In experiments on HfO2 (phase not stated), the band gap is 5.8 eV (approximate value). At the HSE06@PBE level, rutile hafnia [P42/mnm] shows a calculated widest gap near the Fermi level of 5.801 eV and a calculated gap between filled and empty levels of 5.801 eV.